hybrid DFT (HSE06) gives Cs2LaTa6O3Br15 [P-31c, trigonal] a calculated least direct gap of 2.14 eV, a calculated band gap with spin-orbit coupling of 1.98 eV and a calculated least direct gap with spin-orbit coupling of 1.98 eV.
hybrid DFT (HSE06) gives Na3CoO3 [P-1] a calculated least direct gap of 3.49 eV.
r²SCAN+rVV10 gives CuBe2GaTe4 [I-42m, tetragonal] a calculated least direct gap of 1.76 eV and a calculated band gap with spin-orbit coupling of 0.85 eV.
hybrid DFT (HSE06) predicts that Ba3NbO6 [P1] has a calculated least direct gap of 2.42 eV.
hybrid DFT (HSE06) gives (NH4)2Mn(SO4)F3 [P21/c, monoclinic] a calculated least direct gap of 3.90 eV.
hybrid DFT (HSE06) gives Gd3NiAlS7 [P63] a calculated least direct gap of 2.98 eV.
hybrid DFT (HSE06) predicts that Ca2PdSnO6 [P21/c, monoclinic] has a calculated least direct gap of 2.50 eV, a calculated band gap with spin-orbit coupling of 2.47 eV and a calculated least direct gap with spin-orbit coupling of 2.47 eV.
hybrid DFT (HSE06) gives Gd-211 (BaGd2CuO5) a calculated least direct gap of 3.74 eV.